First-principles data

[r²SCAN] Fe3Ni2Pt6Sn2 (space group I-43m): shear modulus = 56 GPa, Young's modulus = 154 GPa
[r²SCAN] Y2H3F (space group No. 224): shear modulus = 54 GPa, Young's modulus = 137 GPa
[r²SCAN] Nb4Zr2Hf2AgBa4Rb3O24 (space group No. 35): shear modulus = 100 GPa
[r²SCAN] Al4LaSb5 (space group No. 156): shear modulus = 24 GPa, Young's modulus = 62 GPa